Within r2SCAN meta-GGA, C<sub>2</sub>HfSi in Cm, No. 8 (at the lattice parameters of TiSiC<sub>2</sub>) is found to have a mean distance to the nearest neighbour of 1.899 Å and a mean distance from the Hf site to its 4 nearest neighbours of 2.173 Å.
Within r2SCAN meta-GGA, MgO<sub>3</sub>Ti in C2/m, No. 12 (at the lattice parameters of MgSiO<sub>3</sub>) is found to have a mean distance to the nearest neighbour of 1.800 Å and a mean distance from the Ti site to its 4 nearest neighbours of 1.783 Å.
AlGaSTe in P3m1, No. 156 ((0001) plane strained biaxially by -2.4%, remaining dimensions unchanged) was studied in r2SCAN+D3(BJ), where its mean distance to the nearest neighbour equals 2.434 Å, its shortest distance from S to its first shell of neighbours equals 2.353 Å and its longest distance from S to its first shell of neighbours equals 2.353 Å.
InRh<sub>3</sub> in I4/mmm, No. 139 (at the lattice parameters of Pd<sub>3</sub>In) was studied in r2SCAN meta-GGA, where its mean distance to the nearest neighbour equals 2.790 Å and its mean distance from the Rh site to its 12 nearest neighbours equals 2.832 Å.
Within r2SCAN meta-GGA, BrCl<sub>2</sub>K in R-3m, No. 166 (+3% shear deformation between [1-100] and [0001]) is found to have a mean distance to the nearest neighbour of 2.599 Å, a shortest distance from Cl to its first shell of neighbours of 2.411 Å and a longest distance from Cl to its first shell of neighbours of 2.411 Å.
Within DFT (PBEsol), GaInTe<sub>2</sub> in I4/mcm, No. 140 (under uniaxial strain of -1.5% in the [100] direction, other dimensions fixed) is found to have a mean distance to the nearest neighbour of 2.825 Å, a shortest distance from Ga to its first shell of neighbours of 2.654 Å and a longest distance from Ga to its first shell of neighbours of 2.654 Å.
Within DFT (PBEsol), Cr<sub>5</sub>Pb in Cmmm, No. 65 (at the lattice parameters of V<sub>5</sub>Pb) (remark: doubtful) is found to have a mean distance to the nearest neighbour of 2.517 Å and a mean distance from the Cr site to its first shell of neighbours of 2.749 Å.
Within DFT (PBEsol), AlIn<sub>2</sub>P<sub>2</sub>Sb in P3m1, No. 156 (at the lattice parameters of In<sub>2</sub>GaP<sub>2</sub>Sb) is found to have a mean distance to the nearest neighbour of 2.544 Å and a mean distance from the Al site to its 4 nearest neighbours of 2.539 Å.
Within r2SCAN meta-GGA, InKO<sub>2</sub> in P6<sub>3</sub>/mmc, No. 194 ((11-20) plane strained biaxially by +2%, remaining dimensions unchanged) is found to have a mean distance to the nearest neighbour of 2.361 Å, a shortest distance from K to its first shell of neighbours of 2.757 Å and a longest distance from K to its first shell of neighbours of 2.770 Å.
Ag<sub>2</sub>LaPd in R3m, No. 160 (at the lattice parameters of LaPdCu<sub>2</sub>) was studied in r2SCAN meta-GGA, where its mean distance to the nearest neighbour equals 2.671 Å and its mean distance from the Ag site to its first shell of neighbours equals 2.777 Å.
Within r2SCAN meta-GGA, Mg7CdO8 in Cmmm (on the lattice of Mg7ZnO8) is found to have a mean distance to the nearest neighbour of 2.054 Å and a mean distance from the Cd site to its 6 nearest neighbours of 2.191 Å.
Co<sub>2</sub>Cu<sub>2</sub>In<sub>2</sub>TiZr in P-4m2, No. 115 ((110) plane strained biaxially by +1.6%, remaining dimensions unchanged) was studied in r2SCAN meta-GGA, where its mean distance to the nearest neighbour equals 2.688 Å, its shortest distance from In to its first shell of neighbours equals 2.656 Å and its longest distance from In to its first shell of neighbours equals 3.173 Å.